Simulation summary

We ran ωB97M-V/C-PCM//B3LYP-D4 on the aqueous-phase attack of the H2PO4⁻ ion that cleaves the Si–N bond of Si(NHSiH3)2(OH)-NHSiH3 (a cluster representing silicon nitride) (3 extra explicit H2O, [etchant] = 1 M, associative alternative to the lowest pathway found) (remark: this method missed its lab check; ωB97M-V's Si-N barriers are far below those from measured etch rates) and found that its Gibbs free energy of activation ΔG‡ at 25 °C for the greatest climb from the reactants or any previously reached minimum is 60.8 kJ/mol. We ran r2SCAN on NiSi (No. 62) (structure type MnP, lattice parameters b < a < c, [001] tensile test under uniaxial stress conditions) and found that its min. Ni-Ni distance at max. stress (neighbors defined at zero strain) is 2.65 Å, its maximum Ni-Ni distance at maximum stress among pairs that are neighbors at zero strain is 2.98 Å, its d_min(Ni–Si) at peak stress (neighbor pairs of the unstrained lattice) is 2.33 Å, its longest Ni-Si distance at maximum stress among pairs that are neighbours in the undeformed lattice is 2.46 Å, its min. Si-Si distance at max. stress (neighbors defined at zero strain) is 2.59 Å and its maximum Si-Si distance at maximum stress among pairs that are neighbors at zero strain is 2.59 Å. We ran r2SCAN on Ru on Zr's site in monoclinic ZrO2 (P21/c) (net spin 1 μB at charge -3 and 0 μB at charge -4, in a metastable form at charge -4) (remark: one charge is never the lowest (negative U); it has rearranged away from the named sites; such barriers missed their lab check, and real ones can be far lower) and found that its classical barrier to electron trapping by the defect in charge state -3, from configuration-coordinate curves is 0.23 eV and its non-radiative electron-capture barrier by Marcus theory, starting from charge state -3 is 0.21 eV. We ran LAK on r²SCAN geometries on an O atom (bonded to 1 In, 1 Ga and 2 Zn; 3.00 Å from the defect) at an O vacancy (charge +2; the missing O was bonded to 1 In and 3 Zn; nearest metals In at 1.6 Å, Zn at 2.5 Å, Zn at 2.5 Å, Zn at 2.7 Å and Ga at 3.0 Å) in amorphous In-Ga-Zn-O (In:Ga:Zn = 1:1:4) (remark: such values missed their lab check; a learned potential made the glass) and found that its ¹⁷O NMR quadrupolar coupling parameter C_Q is -2.77 MHz. When a complex of a vacant N site and a H interstitial (Va_N–H_i) in beta-Si3N4 (No. 176) (charge -3, Cs symmetry, local vibrational mode: the highest of 2, mainly a stretch of Si-H) is calculated with HSE06 at r²SCAN's lattice, the vibrational frequency in the harmonic approximation is 1768 cm^-1. We ran r²SCAN+rVV10 on the polar orthorhombic Pca21 phase of HfO2 in which yttrium replaces 6.25% of the cations, filling consecutive cation planes normal to c one at a time, and 1.56% of the oxygen atoms are removed for charge balance (supercell of Hf30Y2O63, σij = 0 for all components) and found that its average Born effective charge of Y is 3.91 e, its average Born effective charge of Hf is 5.18 e and its average Born effective charge of O is -2.59 e. When tetragonal (P4mm) PbTiO3(001) sandwiched between short-circuited Ir(001) electrodes (17 cation planes thick, ending in TiO2, fcc Ir strained to fit the film, abrupt single-domain model) is calculated with HSE06 band edges on the r²SCAN+rVV10 line-up (remark: this method missed its lab check; carriers spilled into the film in r2SCAN+rVV10, so barriers and fields reflect a pinned band edge, not the interface), the electron Schottky barrier height with polarization pointing away from the interface is 0.96 eV, the conduction-band offset from the electrode Fermi level (P toward the interface) is 0.08 eV, the Schottky barrier for holes ΦBp (P away from the contact) is 1.93 eV and the hole injection barrier at the electrode to which the polarization points is 2.81 eV. When the gas-phase reaction Si(CH3)3(OCH3) + SiF(OH)(OSiH3)2 → Si(CH3)3(OSiF(OSiH3)2) + CH3OH (second reactant: a molecular model of a silanol beside a fluoride; surface modeled: silica) is calculated with transition-state theory with Eckart tunneling on PBE0-D3(BJ)//ωB97X-D3(BJ) (remark: not checked against measurements), the base-10 logarithm of the limiting high-pressure rate constant k∞ in cm³ molecule⁻¹ s⁻¹ at 100 °C is -30.1, the base-10 logarithm of the limiting high-pressure rate constant k∞ in cm³ molecule⁻¹ s⁻¹ at 200 °C is -27.4, the base-10 logarithm of the limiting high-pressure rate constant k∞ in cm³ molecule⁻¹ s⁻¹ at 300 °C is -25.7 and the base-10 logarithm of the limiting high-pressure rate constant k∞ in cm³ molecule⁻¹ s⁻¹ at 400 °C is -24.5. When wz-AlN:Mg,V with 33.3% Mg and 16.7% V as percentages of all cation sites (σ = 0, single SQS configuration, Al24Mg16V8N48) is calculated with HSE06, the ε⊥^S (static, E ⊥ c) is 10.73 and the κ33 (static, fixed strain) is 13.23. When the dissociation of adsorbed HBr into adsorbed Br and H on Mo(111) is calculated with rev-vdW-DF2 (remark: the saddle is mainly another motion than the bond's breaking), the Br-H bond length in the transition state (breaking bond) is 1.45 Å, the ν‡ (magnitude of the imaginary frequency, fixed slab) is 119 cm^-1, the net Bader charge of the adsorbate at the transition state is 0.00 e and the ZPE correction to the forward barrier is -0.01 eV. We ran HSE06-D3(BJ)//r²SCAN+rVV10 on the reaction Cl* + H* → HCl(g) (recombinative desorption) at two neighbouring atoms of a step's edge (Si-Cl and Si-H) on bilayer-stepped 4H-SiC(000-1), otherwise H-saturated (2.62 nm² surface cell) (remark: not checked against measurements) and found that its energy change of reaction, final state = separated products is 4.32 eV. We ran r²SCAN + spin-orbit coupling on OsScB2 (No. 62) (at the r2SCAN equilibrium geometry, lattice constants ordered b < a < c) and found that its areal ballistic conductance for transport normal to the (111) plane is 0.189 ×10¹⁵ S/m². When an O atom (bonded to C, and to 2 Ru of the surface) of intact adsorbed butanal on clean (0001) surface of ruthenium (surface coverage 0.99 nm⁻²) is calculated with r²SCAN on r²SCAN+rVV10 geometries, the atoms-in-molecules (AIM) charge on O in the ground state is -1.05 e, the Bader charge on core-ionised O, counting the hole's positive charge is -0.72 e and the screening electrons gained by the adsorbate with the core hole (Bader count, which overstates charge transfer) is 0.76. When gaseous Ru(C4H6)⁺ (doublet, cation of: (butadiene)ruthenium) is calculated with ωB97X-D3(BJ), the energy of zero-point vibrations is 2.428 eV. We ran HSE06 ΔSCF on r²SCAN+rVV10 geometries on a C atom (in C12H15Hf; bonded to 3 C and Hf; one of 2 alike) of the adsorbed product of the step O-Hf(MeCp)2(OMe)* → O-HfH(MeCp)2* + H2C=O (earlier: Hf(MeCp)2Me(OMe) binds at O-H and loses Me as CH4) on α-cristobalite SiO2(101) surface with 4.9 single silanol groups per nm² (surface coverage 0.61 nm⁻²) (remark: its lab check passed, but had no case like this; the product may have lower forms) and found that its C 1s XPS binding energy referred to the vacuum level of the surface before adsorption and calibrated to a single measured peak is 290.64 eV. When the reaction Mg-O + H2O → Mg-OH + H-O of one molecule with one Mg-O bond in MgAl2O4 with an amorphous structure (minimum encountered when sampling such bonds) is calculated with r²SCAN on r²SCAN+rVV10 geometries (remark: barely checked against measurements; a learned potential made the glass; probably about 0.2 eV too low, to judge by coupled cluster on molecules; the search is unsure in glasses with a metal; the molecule may have easier ways to react), the barrier height ΔE‡ relative to the infinitely separated molecule and glass is -0.05 eV. We ran HSE06 on r²SCAN geometries on the N vacancy at the intrinsic stacking fault on (111) in GaN (No. 216) (charge state +1) (remark: not checked against measurements) and found that its dopant segregation energy at the site closest to the fault plane, taken from the side of the polar fault with the lower dopant energy, negative values meaning segregation is favored is 0.141 eV and its minimum segregation energy over sites near the planar fault, for the side of the polar fault on which the defect has the lower energy, negative if bound to the fault is 0.000 eV. When the reaction SiH3F* → SiH3* + F* on W(110) is calculated with harmonic transition-state theory on optB88-vdW//rev-vdW-DF2 (remark: the same calculation in rev-vdW-DF2 missed its lab check on barriers; it probably has a faster way to split), the log10 of the rate constant of the forward reaction in s⁻¹ at 200 °C is 6.4, the log10 of the rate constant of the forward reaction in s⁻¹ at 300 °C is 7.5, the log10 of the rate constant of the forward reaction in s⁻¹ at 400 °C is 8.3, the log10 of the site-normalized backward rate constant in s⁻¹ at unit coverages, 300 °C is 9.5 and the log10 of the reaction probability per gas-surface collision at 300 °C is 0.0. When an added Si atom (bonded to 1 O at 1.67 Å and 3 N at 1.76 to 1.84 Å; 0.4 Å outside the electrode's outer plane) at Si on Ti's site (0.4 Å outside the electrode's outer plane) in a stack of monoclinic HfO2(010) between TiN(001) electrodes with 3.7 more O per nm² is calculated with r²SCAN ΔSCF (remark: atoms' shifts narrowly missed their lab check; one small model of the interface; the oxide's binding energies are probably too high), the Si 2p BE (vs. EF, calibrated to one measured line) is 101.62 eV. We ran HSE06 on r²SCAN geometries on an O atom (bonded to 2 In and 1 Ga; 3.02 Å from the defect) at interstitial H (charge -1; as a hydroxyl; nearest metals Zn at 2.3 Å, In at 2.4 Å, In at 2.7 Å, In at 2.8 Å and In at 3.0 Å) in amorphous In-Ga-Zn-O (In:Ga:Zn = 3:1:2) (remark: such values missed their lab check; a learned potential made the glass; metals trap two of the electrons, and in HSE06 such forms are almost never as stable as charge +1; includes a lasting rearrangement of the glass) and found that its ¹⁷O NMR quadrupolar coupling parameter C_Q is 4.82 MHz. We ran rev-vdW-DF2 on the reaction Ir(acac)(CO)2* → Ir(acac)(CO)* + CO* on Al/Ir-terminated IrAl(110) (acac: acetylacetonate) (remark: this method puts whole depositions too far uphill) and found that its ΔE_rxn (species adsorbed separately) is -0.54 eV. We ran r²SCAN + Boltzmann transport with a constant mean free path on CrB-type SrGe (r²SCAN geometry, c < a < b setting) (remark: this method missed its lab check; so anisotropic that a polycrystal's value can lie far from the mean) and found that its nH(295 K) from the magnitude of the mean Hall coefficient is 0.651 ×10²² cm⁻³ and its carrier Hall mobility normalised to a mean free path of 1 nm at 295 K is 2.33 cm² V⁻¹ s⁻¹. When Si on Zr's site in ZrSi (Cmcm) is calculated with PBEsol + dilute-defect thermodynamics (remark: not checked against measurements), the Arrhenius formation energy at 300 °C at exact stoichiometry is 2.97 eV, the effective formation energy at 300 °C with 0.2 at.% excess Si is 0.00 eV and the effective formation energy at 300 °C with 0.2 at.% excess Zr is 7.84 eV. We ran optB88-vdW//rev-vdW-DF2 on the (111) surface of ScSi (Cmcm) (outer planes as cut: Si/Si/Sc/Sc at depths of 0.0/1.7/1.9/2.5 Å, axes: 4.0 × 9.9 × 3.7 Å) (remark: not checked against measurements) and found that its workfunction is 5.14 eV.